Task: estimate the PBEsol result for ordered ZrSe0.5S0.5 (Pc).
Answer: transverse sound velocity vt of the polycrystalline aggregate 3.652 km/s and θD from the mean sound velocity 456.7 K

Task: estimate the MACE-MPA-0 (machine-learned potential) result for ordered Mo0.5W2.5FeS4 (P1).
Answer: transverse sound velocity vt of the polycrystalline aggregate 2.250 km/s and θD from the mean sound velocity 292.5 K

Q: What does HSE06 give for Mg3Ta2TiOs6 (Cmmm)?
A: The transverse sound velocity vt of the polycrystalline aggregate is 2.672 km/s and the θD from the mean sound velocity is 358.6 K.

Task: estimate the PBEsol result for K3 Nb1 O2 S1 Se1 (Cm).
Answer: transverse sound velocity vt of the polycrystalline aggregate 1.782 km/s and θD from the mean sound velocity 195.0 K

Task: estimate the PBEsol result for Al5 Co1 Pd4 (P4/mmm).
Answer: transverse sound velocity vt of the polycrystalline aggregate 2.633 km/s and θD from the mean sound velocity 370.4 K

Q: What does PBEsol give for Sc2 Se3 (P21/m)?
A: The transverse sound velocity vt of the polycrystalline aggregate is 2.340 km/s and the θD from the mean sound velocity is 269.4 K.

Task: estimate the HSE06 result for Al1 Cr1 O2 Zr6 (Amm2).
Answer: transverse sound velocity vt of the polycrystalline aggregate 3.718 km/s and θD from the mean sound velocity 480.3 K

Q: What does MACE-MPA-0 (machine-learned potential) give for Cr16 Ti3 V5 (P-43m)?
A: The transverse sound velocity vt of the polycrystalline aggregate is 3.197 km/s and the θD from the mean sound velocity is 455.0 K.

Task: estimate the MACE-MPA-0 (machine-learned potential) result for Al3 Co2 Ir1 Rh3 Ti3 (Imm2) (remark: doubtful: it relaxed to a cell whose proportions differ from the given one's by over 8%).
Answer: transverse sound velocity vt of the polycrystalline aggregate 2.814 km/s and θD from the mean sound velocity 393.5 K

Q: What does LDA give for F3 Li2 Mo1 Na1 O3 (R3)?
A: The transverse sound velocity vt of the polycrystalline aggregate is 3.093 km/s and the θD from the mean sound velocity is 466.5 K.

Task: estimate the PET-OMAD-S (machine-learned potential) result for Hf3ZrPt4Ga2Bi2 (C2).
Answer: transverse sound velocity vt of the polycrystalline aggregate 2.127 km/s and θD from the mean sound velocity 257.9 K

Q: What does SevenNet-l3i5 (machine-learned potential) give for YBiO2Se (Cmcm)?
A: The transverse sound velocity vt of the polycrystalline aggregate is 1.684 km/s and the θD from the mean sound velocity is 212.9 K.

Task: estimate the MACE-MPA-0 (machine-learned potential) result for Cs1 K1 Li2 Se4 Ti1 (P2).
Answer: transverse sound velocity vt of the polycrystalline aggregate 1.547 km/s and θD from the mean sound velocity 163.6 K

Q: What does MACE-MPA-0 (machine-learned potential) give for ordered Ba0.75Sr0.25AgAs0.5Sb0.5 (Cm)?
A: The transverse sound velocity vt of the polycrystalline aggregate is 1.976 km/s and the θD from the mean sound velocity is 211.4 K.

Q: What does Stillinger-Weber (force field) give for Cd6 S4 Se1 Te1 (Cm)?
A: The transverse sound velocity vt of the polycrystalline aggregate is 2.558 km/s and the θD from the mean sound velocity is 282.8 K.

Q: What does PBEsol give for Co4 Pt3 (I4/mmm)?
A: The transverse sound velocity vt of the polycrystalline aggregate is 2.771 km/s and the θD from the mean sound velocity is 396.2 K.

Q: What does PBEsol give for Co1 Pd1 Pt4 (P4/mmm)?
A: The transverse sound velocity vt of the polycrystalline aggregate is 2.190 km/s and the θD from the mean sound velocity is 302.5 K.

Task: estimate the PBEsol result for Mg1 O5 Si2 (Cmcm).
Answer: transverse sound velocity vt of the polycrystalline aggregate 4.886 km/s and θD from the mean sound velocity 766.5 K

Q: What does PBEsol give for Cd1 Hg2 Se3 (Cmc21)?
A: The transverse sound velocity vt of the polycrystalline aggregate is 1.393 km/s and the θD from the mean sound velocity is 152.7 K.

Q: What does SevenNet-l3i5 (machine-learned potential) give for As2 S1 Sb4 Se2 (C2/m) (remark: doubtful: it relaxed to a cell whose proportions differ from the given one's by over 8%)?
A: The transverse sound velocity vt of the polycrystalline aggregate is 1.239 km/s and the θD from the mean sound velocity is 134.1 K.

Task: estimate the SevenNet-l3i5 (machine-learned potential) result for CsRbPdH4 (I-4m2).
Answer: transverse sound velocity vt of the polycrystalline aggregate 1.160 km/s and θD from the mean sound velocity 133.5 K

Task: estimate the PBEsol result for Hf3 In5 (Cmmm).
Answer: transverse sound velocity vt of the polycrystalline aggregate 2.150 km/s and θD from the mean sound velocity 257.7 K

Task: estimate the PET-OMat-S (machine-learned potential) result for Fe1 Mn2 Sn1 (Cmcm).
Answer: transverse sound velocity vt of the polycrystalline aggregate 2.721 km/s and θD from the mean sound velocity 364.5 K

Q: What does PET-OMat-S (machine-learned potential) give for CdHgZn2Te4 (I-4)?
A: The transverse sound velocity vt of the polycrystalline aggregate is 1.701 km/s and the θD from the mean sound velocity is 176.6 K.